Simulation summary

Compound & Space group & System & Method & Remark & D(E) averaged from about 0.4 eV below to about 0.4 eV above EF [states/eV per atom] \\
\hline
tantalum molybdenum nitride TaMo7N8 & Cm, #8 & C_N (site 5 of 6), substituted fraction x = 1/16 & hybrid DFT (HSE06) & doubtful: the cell isn't fully relaxed & 0.284 \\